gaseous Ru(PF3)5; ωB97M-V//PBE0-D3(BJ); electronic ground-state spin multiplicity 1
gaseous TaO(OMe)2⁻, anion of: dimethoxooxotantalum; ωB97M-V//ωB97X-D3(BJ); ground state multiplicity M 1
gaseous Cu(hfac)2(PMe3), hfac: hexafluoroacetylacetonato; ωB97M-V//PBE0-D3(BJ); electronic ground-state spin multiplicity 2
gaseous CrBr4; ωB97M-V//PBE0-D3(BJ); electronic ground-state spin multiplicity 3
gaseous GaMeF⁻, anion of: fluoro(methyl)gallium; ωB97M-V//ωB97X-D3(BJ); ground state multiplicity M 1
gaseous MnCp2⁻, anion of: bis(cyclopentadienyl)manganese; ωB97M-V//ωB97X-D3(BJ); ground state multiplicity M 1
gaseous WCl5(NH3); ωB97M-V//PBE0-D3(BJ); electronic ground-state spin multiplicity 2
gaseous FeCp2⁻, anion of: bis(cyclopentadienyl)iron; ωB97M-V//ωB97X-D3(BJ) (remark: the ion is at best metastable); ground state multiplicity M 4
gaseous Rh(Me-amd)2⁺, cation of: bis(N,N'-dimethylacetamidinato)rhodium; ωB97M-V//ωB97X-D3(BJ) (remark: a ground state's spin is unsure; spin-contaminated); ground state multiplicity M 1
gaseous Ni(tmeda)Cl, tmeda: tetramethylethylenediamine; ωB97M-V//ωB97X-D3(BJ); multiplicity of the most stable spin state 2
gaseous RuH(CO)⁺, cation of: carbonylhydridoruthenium; ωB97M-V//ωB97X-D3(BJ); ground state multiplicity M 3
gaseous Mo(C2H4)⁺, cation of: (ethylene)molybdenum; ωB97M-V//ωB97X-D3(BJ); ground state multiplicity M 6